CHC(CH)O adsorbed on the Ru (101̄5) facet was studied in RPBE//rev-vdW-DF2 (remark: the same calculation in rev-vdW-DF2 missed its lab check), where its formation energy (against CH4(g), H2O(g) and H2(g)) equals 4.30 eV.
Within r2SCAN+rVV10//rev-vdW-DF2, CCHCHCCCHO adsorbed on the Mo (111) facet (remark: the same calculation in rev-vdW-DF2 missed its lab check) is found to have a formation energy (against CH4(g), H2O(g) and H2(g)) of 5.60 eV.
Within HSE06, low-density amorphous InGaZnO₄ (mass density 4.75 g/cm³) containing an O_i defect (mean over sites, Fermi level at the conduction band minimum, against ½O2) (remark: a learned potential made the glass; not checked against measurements, and a related check on crystals missed) is found to have a formation energy (charge 0) of 0.87 eV and a formation energy (charge -2) of -1.33 eV.